## BaPbCoGe2 [I4mm, No. 107]
LDA (VWN) results
density of states within about 0.2 eV of the Fermi energy: 0.574 states/eV per atom

## CNb2 [P-3m1], on the lattice of CV2
LDA+SOC results
density of states within about 0.2 eV of the Fermi energy: 0.514 states/eV per atom
⟨v_F⟩: 5.016 10⁵ m/s

## Ni2CuS6 [C2/m, No. 12]
LDA results
density of states within about 0.2 eV of the Fermi energy: 0.533 states/eV per atom

## CoVO4 [Cmmm, No. 65], (100) biaxial strain, ε = -2%
PBEsol results
density of states within about 0.2 eV of the Fermi energy: 0.475 states/eV per atom
strain energy per atom: 15.68 meV per atom
average in-plane stress (tensile positive): -14.19 GPa

## V2RhNi [P4/mmm]
SCAN+rVV10 results
density of states within about 0.2 eV of the Fermi energy: 1.076 states/eV per atom
⟨v_F⟩: 3.372 10⁵ m/s

## CdAsI [P21/m, No. 11]
TASK results
density of states within about 0.2 eV of the Fermi energy: 0.175 states/eV per atom

## Ca3HgO [Pm-3m]
PBEsol results
density of states within about 0.2 eV of the Fermi energy: 0.636 states/eV per atom
C44: 43.98 GPa

## Sr2Ag2PSb [P-6m2], +1.5% biaxial strain in the (10-10) plane
BEEF-vdW results
density of states within about 0.2 eV of the Fermi energy: 0.039 states/eV per atom